First-principles data

ruthenium monoaluminide (space group No. 221), atomic hydrogen adsorbed on the (110) surface, non-reconstructed (5 4 -1) slab, steps ∥ [1-11], 10.9 Å terraces, 10.3 Å of step per H atom
functional: PBEsol
remark: the same calculation in r2SCAN+rVV10 missed its lab check; the binding is too near zero to tell its sign
E_terrace − E_step (total energies at the most stable site of each kind, positive if the step is preferred): -0.04 eV
shift in step-edge energy per unit length for terrace-to-step transfer of hydrogen: 4 meV/Å
log10 of the step-to-terrace site occupancy ratio (most stable site of each, dilute Boltzmann estimate at 25 °C): -0.7
log10 of the step-to-terrace site occupancy ratio (most stable site of each, dilute Boltzmann estimate at 200 °C): -0.4
log10 of the step-to-terrace site occupancy ratio (most stable site of each, dilute Boltzmann estimate at 400 °C): -0.3

Mo (space group Im-3m), solute Au on the (110) surface, unreconstructed, with the step along [1-11], on the vicinal (5 4 -1) surface with terraces 11.5 Å wide, one Au per 8.1 Å of step
functional: RPBE on rescaled PBEsol geometries
remark: the same calculation in r2SCAN+rVV10 missed its lab check; a single point with large forces left, so relaxing it would change the energy
E_terrace − E_step (total energies at the most stable site of each kind, positive if the step is preferred): 0.26 eV
shift in step-edge energy per unit length for terrace-to-step transfer of gold: -31 meV/Å
log10 of the step-to-terrace site occupancy ratio (most stable site of each, dilute Boltzmann estimate at 25 °C): 4.4
log10 of the step-to-terrace site occupancy ratio (most stable site of each, dilute Boltzmann estimate at 200 °C): 2.7
log10 of the step-to-terrace site occupancy ratio (most stable site of each, dilute Boltzmann estimate at 400 °C): 1.9